Calculated properties

crystal & space group & system & method & average outward displacement of the defect's nearest neighbors [Å] & largest displacement of a host atom [Å] \\
\hline
GaAl2N3 & Cm & neutral N vacancy (site 6 of 6), 24-atom cell & GGA-PBE & -0.032 & 0.144 \\
MoVS₄ & P6̄m2 & neutral vanadium on the Mo site, 24 atoms per supercell & rev-vdW-DF2 & -0.052 & 0.052 \\
In₃Sb & Pm3̄m & neutral Sb vacancy, 32 atoms per supercell & DFT-LDA & -0.067 & 0.067 \\
Hf₃ZrO₈ & Amm2 & neutral Zr on the Hf site (site 2 of 2), 24 atoms per supercell & GGA-PBE & 0.017 & 0.017 \\
Ta4CN & P-3m1 & neutral N vacancy, 24-atom cell & GGA-PBEsol & -0.004 & 0.018 \\
Pd3AuSn2 & P-3m1 & neutral Pd vacancy (14-fold site), 36-atom cell & GGA-PBEsol & -0.037 & 0.161 \\
InGa₃Se₂S₂ & P3m1 & neutral In on the Ga site (next to 1 In and 3 S), 32 atoms per supercell & PBE+D3(BJ) & 0.128 & 0.188 \\
AgCuAs₂S₂ & Pmn2₁ & neutral Ag vacancy, 24 atoms per supercell & GGA-PBE & -0.173 & 0.230 \\
ZrTa₂Si₆ & C222 & neutral Zr vacancy, 36 atoms per supercell & GGA-PBE & -0.108 & 0.165 \\
SiGe & P3̄m1 & neutral Ge vacancy (next to 1 Ge and 3 Si), (0001)-oriented, in-plane biaxial strain of -1.2%, supercell size 32 atoms & GGA-PBEsol & -0.286 & 0.644 \\
MgZnO₂ & P3m1 & neutral Zn vacancy, 36 atoms per supercell & GGA-PBEsol & 0.285 & 0.610 \\
Al₄PAs₃ & Amm2 & neutral As vacancy (site 2 of 2), 32 atoms per supercell & GGA-PBEsol & -0.294 & 0.332 \\
hafnium titanate & P2₁ & neutral Ti on the Hf site, 24 atoms per supercell & GGA-PBEsol & -0.061 & 0.136 \\
alpha-germanium nitride & - & neutral N vacancy (site 1 of 4), 28 atoms per supercell & DFT-LDA & -0.098 & 0.225 \\
Pt3CuAl4 & R3 & neutral Al vacancy (next to 2 Cu and 5 Pt), 32-atom cell & r²SCAN & -0.005 & 0.166 \\
W₃MoN₄ & P3m1 & neutral W vacancy (site 3 of 3), 32 atoms per supercell & GGA-PBE & -0.002 & 0.172 \\
In₂GaPAs₂ & P3m1 & neutral P vacancy, 24 atoms per supercell & GGA-PBEsol & -0.202 & 1.028 \\
willemite-II silicon nitride & - & neutral Si vacancy, 28 atoms per supercell & GGA-PBEsol & 0.122 & 0.158 \\
Pb₂SSe & R3̄m & neutral S on the Se site, +1.5% biaxial strain in the (0001) plane (cubic {111}), 28-atom supercell & GGA-PBEsol & -0.056 & 0.057 \\
SrAuSi3 & I4mm & neutral Si vacancy (5-fold site), 25-atom cell & r²SCAN & 0.220 & 0.268 \\
In₂GaS₄ & P3m1 & neutral S vacancy (next to 3 In), 28 atoms per supercell & r2SCAN+D3(BJ) & -0.507 & 0.511 \\
GaAlNAs & R3m & neutral As vacancy, 28 atoms per supercell & GGA-PBE & -0.199 & 0.475 \\
tetragonal strontium tungstate & - & neutral W vacancy, 24 atoms per supercell & GGA-PBEsol & -0.497 & 0.546 \\
GaAlN2 & P3m1 & neutral N vacancy (next to 1 Al and 3 Ga), 32-atom cell & GGA-PBEsol & -0.064 & 0.083 \\
WMoN₂ & Pmc2₁ & neutral N vacancy (next to 4 Mo and 2 W), 32 atoms per supercell & r²SCAN & -0.005 & 0.069 \\
V2FePd & P4/mmm & neutral V-on-Fe antisite, 32-atom cell & GGA-PBE & 0.044 & 0.136 \\
ScInAl₂N₄ & P3m1 & neutral Sc on the Al site (site 2 of 2), 32 atoms per supercell & GGA-PBEsol & 0.114 & 0.129 \\
silicon carbide & P3m1 & neutral C vacancy (site 1 of 5), 40 atoms per supercell & GGA-PBEsol & 0.029 & 0.060 \\
Zn₄SnSiO₈ & I4̄ & neutral Zn vacancy, 28 atoms per supercell & GGA-PBEsol & 0.101 & 0.221 \\
HZO & P2₁/c & neutral O vacancy (next to 2 Hf and 1 Zr), 36 atoms per supercell & DFT-LDA & 0.014 & 0.119 \\
HgZn₂Sn₃P₆ & P4̄m2 & neutral P on the Zn site, 24 atoms per supercell & GGA-PBE & 0.013 & 0.349 \\
Sb₄SeTe₅ & P1̄ & neutral Sb vacancy (next to 1 Se and 5 Te), 30 atoms per supercell & r2SCAN+D3(BJ) & -0.019 & 0.221 \\